DFT results

Compound  Space group  Functional  Shear modulus [GPa]  Young's modulus [GPa]  Poisson ratio  Density [g/cm³]  Hydrostatic bulk modulus [GPa]  Universal anisotropy index
Y6Pd13Ga4  Im-3m  r2SCAN  45.2  121  0.34  8.57  125  0.53
Na5AuO2Se  P4/mmm  r2SCAN  17.2  45.1  0.31  3.92  38.2  1.8
CsSeCN  Pnma  r2SCAN+rVV10  6.7  17.6  0.32  3.66  16.0  1.1
La3Ga5ZrO14  P321  r2SCAN  47.8  128  0.34  5.82  133  0.29